Simulation summary

- monoclinic Mo2N4NbTi (Cm, #8), at p = 3 GPa: PBEsol longest distance from N to its first shell of neighbours 2.266 Å, change in volume -0.930 %
- monoclinic Hf5N6Nb (C2/m, #12), uniaxially strained by -1% along [100]: PBEsol longest distance from N to its first shell of neighbours 2.279 Å, mean transverse strain 0.268 %
- γ-NOTa, uniaxially strained by +0.75% along [010]: PBEsol longest distance from N to its first shell of neighbours 2.190 Å, mean transverse strain -0.224 %
- orthorhombic N2VW (Imm2, #44), uniaxially strained by -1% along [100]: r2SCAN longest distance from N to its first shell of neighbours 2.135 Å, mean transverse strain 0.199 %